Formula; Symmetry; Method; Result
monoclinic dysprosium(III) oxide; C2/m, monoclinic; PBEsol; Hubbard-I promotion energy of an f electron into empty conduction states 5.3 eV
AgAsO3; R-3, rhombohedral; r2SCAN; calculated band gap 1.02 eV